DFT results

Crystal	Space group	Functional	Result
SmBr3	Cmcm	r2SCAN+rVV10	hole mass (along c) 0.42 m_e; hole mass (along b) 2.7 m_e; hole mass (along a) 3.9 m_e
Bi2SnRh3	Cmcm	r²SCAN	states at the Fermi level 0.48 per eV per atom
MoAgBrCl6	P1	r2SCAN + SOC	r2SCAN gap with the coupling 0.41 eV
Ga2Rh2Ba	I4/mmm	r²SCAN	mean interband ε2 from 800 to 2500 nm 35